## LaAgAl3(100) surface [I4mm], thickness t = 13.1 Å
PBE results
WF: 3.93 eV

## tungsten monophosphide(100) surface [I4_1md], thickness t = 8.0 Å
r2SCAN results
WF: 4.96 eV

## TaAsP, (100) film, about 12 Å thick (on the ordered crystal's own axes), with Bi for the outermost As
r2SCAN results
WF: 4.53 eV

## Si2CGe(11-20) surface [P3m1], thickness t = 5.1 Å
PBE results
WF: 4.68 eV

## Re2SiGe [P21], (100) surface, 4.8 Å film
PBEsol results
WF: 4.81 eV

## VWSi4 [C2/m], (100) surface, 7.9 Å film
PBE results
WF: 4.29 eV

## FeB-type titanium monosilicide(001) surface [Pnma], thickness t = 9.9 Å
PBEsol results
WF: 4.14 eV

## metallic silver(0001) surface [R-3m], thickness t = 4.7 Å
vdW-DF-cx results
remark: doubtful
WF: 4.67 eV
experiment: Ag (phase not stated): work function = 4.43 eV (approximate, surface-state dependent, photoelectric effect)

## ordered In0.25Al0.75, (0001) slab, thickness ≈ 8 Å, Cd substituted for the outermost In
PBE results
remark: doubtful
WF: 3.88 eV

## HfGe2 [Cmcm], (001) surface, 3.7 Å film
r2SCAN results
WF: 4.38 eV

## B1 zirconium(III) nitride(110) surface, thickness t = 9.8 Å
PBEsol results
WF: 2.85 eV
experiment: ZrN (Fm-3m): work function = 3.9 eV

## C40 HfSn2(0001) surface, thickness t = 12.8 Å
PBE results
WF: 4.00 eV

## MnNi2Ge2(001) surface [Cmcm], thickness t = 14.4 Å
PBE results
remark: doubtful
WF: 4.50 eV

## HfSiC2(11-20) surface [R3m], thickness t = 5.0 Å
WC results
WF: 3.48 eV

## LiAg2(001) surface [P2/m], thickness t = 20.7 Å
PBE+D3 results
WF: 3.96 eV

## PtNiAl2(110) surface [Pmmm], thickness t = 4.2 Å
r2SCAN results
WF: 5.00 eV